With PBEsol on HSE06 geometries, we obtain for a N–N defect pair (N(i)–N(i)) in monoclinic HfO2 (+1 charge state, S = 1/2, symmetry close to C1) (remark: this charge is never the stable one) a total spin-up minus spin-down population of the Hf atoms of 0.07 electrons, a total spin-up minus spin-down population of the N atoms of 0.59 electrons and a total spin-up minus spin-down population of the O atoms of 0.34 electrons.

Calculations on a Si vacancy in hafnon (HfSiO4) (-1 charge state, S = 1/2, symmetry close to C1) with PBEsol on HSE06 geometries yield a total spin-up minus spin-down population of the Hf atoms of 0.01 electrons, a total spin-up minus spin-down population of the O atoms of 0.99 electrons and a total spin-up minus spin-down population of the Si atoms of 0.00 electrons.

With HSE06, we obtain for N on the O site in monoclinic HfZrO4 in Pc (polar orthorhombic polymorph, (001) planes occupied alternately by hafnium and zirconium, net charge 0, electron spin 1/2, at the oxygen position averaging 2.11 Å from 2 Hf and 1 Zr, symmetry close to C1) (remark: this charge is never the stable one) a total spin-up minus spin-down population of the Hf atoms of -0.01 electrons, a total spin-up minus spin-down population of the N atoms of 0.84 electrons, a total spin-up minus spin-down population of the O atoms of 0.17 electrons and a total spin-up minus spin-down population of the Zr atoms of -0.01 electrons.